First-principles data

NH$_2$/H-terminated AlN(10-10) (one NH$_2$ on each top-layer Al, one H on each top-layer N), surface N atom (bonded to 3 Al, and to Al of the adsorbate; 1.7 Å below the adsorbate-free surface's top heavy atom) beside the adsorbed product of the step N-AlEt2* + N2H4 → N-AlEt(NHNH2)* + C2H6 (earlier: AlEt3 monomer binds at N-H and loses Et as C2H6), adsorbed at an areal density of 1.08/nm² by r2SCAN on r2SCAN+rVV10 geometries (remark: the product may have lower forms) => ground-state partial charge on N from Bader analysis -2.40 e, Bader charge of N with the core hole (hole charge included) -1.77 e
4H-silicon carbide, C-site S complexed with Si-site vanadium, 4H, q = 0, Cs (nearly C_3v) by r2SCAN meta-GGA => ⟨d(S–Si)⟩ over 3 Si neighbors of the defect S 2.169 Å, total spin magnetic moment 3 Bohr magnetons